First-principles data

crystal & symmetry & method & remark & result \\
\hline
Ba$_{2}$CuZnSn$_{2}$ & P$\bar{6}$m2 & r²SCAN & - & volume 31.1 Å3/atom \\
SrBi$_{2}$TiO$_{6}$ & R3 & r²SCAN & - & Ti–O nearest-neighbor distance 1.89 Å; Bi–O nearest-neighbor distance 2.20 Å; Sr–O nearest-neighbor distance 2.39 Å \\
ThTiPt$_{4}$Al$_{2}$ & R$\bar{3}$m & r²SCAN & - & ρ × λ (worst axis) 71.9 ×10⁻¹⁶ Ω m² \\
C2H10CeCl3O3 & P-1 & r2SCAN+rVV10 & - & incompressibility 21 GPa \\
Ca2Pd5Al2Sn & P4/mbm & r²SCAN & - & interband contribution to ε$_{2}$ at 3 eV 7.4; interband contribution to ε$_{2}$ at 5 eV 6.2 \\
LaAcH$_{6}$ & R$\bar{3}$m & r2SCAN shifted to the HSE06 gap & - & refractive index extrapolated to infinite wavelength 2.75; ε$_{inf}$ 7.56; n(589 nm) 3.06; double refraction at long wavelengths 0.000; birefringence Δn at 589 nm 0.031; photon energy at which the direct absorption coefficient reaches 1 μm⁻¹ 1.30 eV \\
C$_{2}$H$_{14}$F$_{2}$Fe$_{2}$N$_{2}$O$_{10}$S$_{2}$ & P$\bar{1}$ & r2SCAN+U+rVV10 & - & T$_{Curie}$ 11 K; mean-field transition temperature T$_{MF}$ 66 K; θ$_{CW}$ -66 K; spin-wave bandwidth 8.7 meV \\
RbInVCl6 & P-31c & r2SCAN+U+rVV10 & - & hole eff. mass (ab plane) 37 mₑ \\
La$_{2}$Rh$_{4}$CuSb$_{3}$ & P$\bar{4}$m2 & r²SCAN & - & La 5d contribution to N(E$_{F}$) in states per eV per La atom 0.45; La 4f contribution to N(E$_{F}$) in states per eV per La atom 0.063; Rh 4d contribution to N(E$_{F}$) in states per eV per Rh atom 0.53; Cu 3d contribution to N(E$_{F}$) in states per eV per Cu atom 0.12; Sb 5s contribution to N(E$_{F}$) in states per eV per Sb atom 0.011; Sb 5p contribution to N(E$_{F}$) in states per eV per Sb atom 0.28 \\
TaRhCu & Imm2 & r²SCAN & metallic, and in good metals electrons carry most of the heat & Pugh's ductility index (B/G) 3.00; longitudinal speed of sound 4.97 km s⁻¹; transverse speed of sound 2.39 km s⁻¹; mean acoustic wave velocity 2.68 km s⁻¹; T$_{Debye}$ 329 K; amorphous limit of the lattice thermal conductivity 0.92 W/(m·K) \\
Mg$_{6}$RhAg$_{2}$ & P$\bar{3}$m1 & r²SCAN & - & ρ × λ (worst axis) 12.1 ×10⁻¹⁶ Ω m² \\
TiMnCoGe & F-43m & r²SCAN & - & Mn–Ge nearest-neighbor distance 2.50 Å; Ti–Co nearest-neighbor distance 2.50 Å; Ti–Mn nearest-neighbor distance 2.50 Å \\
PbCeF6 & P2/c & HSE06 & - & theoretical band-gap energy 3.23 eV \\
FrTmHgSe$_{3}$ & Cmcm & r2SCAN+rVV10 & - & volume 30.9 Å3/atom \\
SrMo3O6(PO4)2 & P21/m & r2SCAN+U & - & pressure derivative of the band gap -28.2 meV/GPa; theoretical change in band gap per unit volumetric strain 1.97 eV; theoretical rate of change of the minimum vertical gap with the natural logarithm of volume 2.00 eV; logarithmic volume derivative of the magnetic moment 0.22; bulk modulus −V(∂P/∂V) 69.8 GPa \\
SrNiAs & P6$_{3}$/mmc & r²SCAN & - & incompressibility 75 GPa \\